La3Ni7Si4 (space group C2/m) by r²SCAN -> volume 16.4 Å³ per atom
GaAg₂NaF₆ (space group P2₁/c) by r²SCAN -> volume 12.9 Å³ per atom
TiCr₂MnO₆ (space group R3) by r2SCAN+U -> volume 10.2 Å³ per atom
AgCuRhMg₃Y₃ (space group P6̄) by r²SCAN -> volume 21.9 Å³ per atom
Pu₂RbCl₇ (space group Cmmm) by r2SCAN+U -> volume 33.1 Å³ per atom
Hf₈C₂N₃ (space group C2/m) by r²SCAN -> volume 14.6 Å³ per atom
ScCsO₂ (space group I4̄2d) by r²SCAN -> volume 20.7 Å³ per atom
K₂Si₂S₅ (space group C2/c) by r2SCAN+rVV10 -> volume 25.4 Å³ per atom